DFT results

Q: What does B3LYP-D4/C-PCM with 12 explicit outer waters give for aqueous [Au(NH2OH)(H2O)]⁺ (linear, singlet, ligand bound by 1 amine N, protonated at O on N; ligand, in any protonation state: hydroxylamine)?
A: The mean coordination bond length ⟨Au–N(amine)⟩ is 2.037 Å, the mean Au–O(water) bond distance is 2.071 Å, the count of donated hydrogen bonds to outer-sphere water is 5 and the number of H-bonds accepted by the solute from the outer waters is 1.